First-principles data

InAlGa4PAs5 (space group Cm) by WC → formation energy per atom -0.33 eV/atom
Hf₈C₃N₃ (space group P-1), neutral hafnium vacancy (V_Hf) (site 2 of 5), 28-atom supercell, referenced to the pure elements by PET-MAD-S 1.6 (machine-learned potential) → defect formation enthalpy ΔH_f 3.89 eV